Al10CrTa (P312) | PET-OMat-S (machine-learned potential) | C44: 85.87 GPa
1T-HfS2 | SevenNet-l3i5+D3(BJ) (machine-learned potential) | C44: 16.31 GPa | ν (Hill average): 0.236
PbSi7C8 (P3m1) | LDA | C44: 127.5 GPa | ν (Hill average): 0.194 | polycrystalline longitudinal sound velocity: 9.419 km/s | aggregate shear-wave velocity VS: 5.803 km/s | θD from the mean sound velocity: 855.9 K
Co3Ru2W (P3m1) | MACE-MPA-0 (machine-learned potential) | C44: 82.99 GPa
Mg2HgSeTe2 (I-4m2) | PET-OMAD-S (machine-learned potential) | C44: 16.63 GPa | ν (Hill average): 0.375 | polycrystalline longitudinal sound velocity: 3.215 km/s | aggregate shear-wave velocity VS: 1.438 km/s | θD from the mean sound velocity: 153.4 K
Ga2PtIrSc4 (R-3m) | PET-OMat-S (machine-learned potential) | C44: 33.82 GPa
InAlP2 (P3m1) | PET-MAD-S 1.6 (machine-learned potential) | C44: 29.98 GPa | ν (Hill average): 0.283 | HV (empirical estimate): 5.521 GPa | polycrystalline longitudinal sound velocity: 5.738 km/s | aggregate shear-wave velocity VS: 3.156 km/s | θD from the mean sound velocity: 368.1 K
Al2ScLaO6 (P-3m1) | MACE-MPA-0+D3(BJ) (machine-learned potential) | C44: 124.5 GPa | ν (Hill average): 0.323 | polycrystalline longitudinal sound velocity: 7.170 km/s | aggregate shear-wave velocity VS: 3.668 km/s | θD from the mean sound velocity: 538.1 K
Al2NP (R3m) | PBE+D3(BJ) | C44: 51.48 GPa
HfTi2CN2 (P-3m1) | PET-OMat-S (machine-learned potential) | C44: 172.2 GPa | ν (Hill average): 0.227 | polycrystalline longitudinal sound velocity: 7.541 km/s | aggregate shear-wave velocity VS: 4.481 km/s | θD from the mean sound velocity: 672.5 K
BiInGa2O6 (R3) | MACE-MPA-0+D3(BJ) (machine-learned potential) | C44: 57.27 GPa
ZnTlY3P4 (P-43m) | LDA | C44: 4.38 GPa
Mo2TiB6 (R-3m) | SevenNet-l3i5 (machine-learned potential) | C44: 66.42 GPa | ν (Hill average): 0.362 | polycrystalline longitudinal sound velocity: 7.933 km/s | aggregate shear-wave velocity VS: 3.694 km/s | θD from the mean sound velocity: 601.6 K
GaP (P63mc), cell parameters taken from InP | BLYP (remark: doubtful) | C44: 26.76 GPa | ν (Hill average): -0.099 | polycrystalline longitudinal sound velocity: 4.151 km/s | aggregate shear-wave velocity VS: 3.065 km/s | θD from the mean sound velocity: 323.5 K; vs measured: unstrained GaP (F-43m): Poisson's ratio = 0.31 (single crystal), longitudinal speed of sound = 6.32 km/s (298 K), transverse speed of sound = 3.75 km/s; unstrained GaP (zincblende, F-43m): Debye temperature = 445 K
Zr3Si3N8 (R3) | MACE-MPA-0+D3(BJ) (machine-learned potential) | C44: 59.16 GPa | ν (Hill average): 0.292 | polycrystalline longitudinal sound velocity: 7.051 km/s | aggregate shear-wave velocity VS: 3.823 km/s | θD from the mean sound velocity: 561.6 K
Al4AsSb3 (R3m) | SevenNet-0 (machine-learned potential) | C44: 17.62 GPa